Task: estimate the DFT-PBEsol result for MoFeB (molybdenum iron boride) [P-62m].
Answer: ΔE$_f$ -0.4 eV atom⁻¹